Simulation summary

[ωB97M-V//r2SCAN+rVV10] amorphous SiO2 with 4.1 OH per nm², carrying the product of Ru(chd)(CO)3 → Ru(chd)(CO)2* + CO, reaction Ru(chd)(CO)2* + H2 → Ru(chd)(CO)(H2)* + CO (with the co-reactant's H-H bond parted), 1.45 nm² cell (remark: not checked against measurements; a higher saddle may lie on the way; one patch of a glass that a learned potential made; the precursor's own reaction is doubtful; the slab has a lower form): activation energy from the adsorbed state = 1.17 eV, TS energy relative to separated reactants = 1.14 eV, largest step barrier relative to a minimum on the path = 1.49 eV
[HSE06-D3(BJ)//r2SCAN+rVV10 with a CCSD(T) cluster correction] Si(110) with a monolayer of H (one on each outermost Si atom), etch step (*Si)(*SiH)2SiH + H2(g) → (*SiH)2SiH2 + *SiH (H2 breaking the Si-Si back bond), 1.25 nm² cell (remark: r2SCAN+rVV10 missed its lab check on barriers): activation barrier relative to the adsorbed reactants = 2.98 eV, barrier height relative to the separated reactants = 2.93 eV, backward barrier = 2.52 eV